Simulation summary

With hybrid DFT (HSE06), we obtain for Cl$_{3}$Fr$_{4}$I$_{3}$K$_{2}$ in P$\bar{3}$m1, trigonal a calculated band-gap energy of 4.50 eV.
Calculations on the (11$\bar{2}$0) face of AsPd$_{2}$Te in P$\bar{6}$m2, hexagonal (film thickness 4.0 Å) with WC yield a calculated band-gap energy of 0.00 eV.